Crystal, Symmetry, Case, Functional, Remark, Formation enthalpy [eV]
Ag2ZnGeS4, Pmn21, "neutral Ag vacancy, Ag-rich", r2SCAN, -, 0.83
Y₂Rh₃Sn₅, Cmc2₁, "neutral yttrium vacancy, lattice site 4a (0 0.33 0.02), μ_Y at the Y-rich limit", r2SCAN, -, 2.99
ordered Mg₀.₅Zn₀.₅SiAs₂, I4̄, "neutral silicon vacancy, 2b site (0, 0, 0.5), under Si-rich conditions", r2SCAN, ends as As on Si's site beside a vacancy of As, 2.33
Y₆C₃Te₂, C2/m, "neutral carbon vacancy, Wyckoff position 4g (0, 0.33, 0), C-rich limit", r2SCAN, -, 1.94
Sr3Rh4Sn13, Pm-3n, "neutral Sr vacancy, Sr-rich", r2SCAN, -, 2.89
sodium hexafluorovanadate(III), P2₁/c, "neutral fluorine vacancy, 4e (0.26, 0.72, 0.43), F-rich environment", r²SCAN+U, -, 5.76
monticellite (calcium magnesium orthosilicate), Pnma, "neutral magnesium vacancy, Mg-rich conditions", r2SCAN, -, 9.67
rhombohedral BaTiO3, R3m, "neutral Ti vacancy, Ti-rich", r2SCAN, -, 13.52